Simulation summary

compound & symmetry & case & method & result \\
\hline
Li₄Ag₂PbBi(112̄0) slab & R3m, No. 160 & d_slab = 9.4 Å & PBEsol & WF 4.00 eV \\
CGeSi₄(100) slab & Imm2, No. 44 & d_slab = 7.2 Å & PBEsol & surface energy γ 1.13 J m-2 \\
CaN2 & I4/mmm & (100) surface, 7.2 Å film & PBE & average distance from each atom to its closest neighbor 1.624 Å; distance between the top and bottom atomic planes of the slab 5.598 Å; closest atom–atom distance 1.199 Å \\
ordered ZnSe₀.₅Te₀.₅(112̄0) slab & P3m1, No. 156 & d_slab = 8.3 Å & PET-OMAD-S (machine-learned potential) & surface energy γ 0.26 J m-2 \\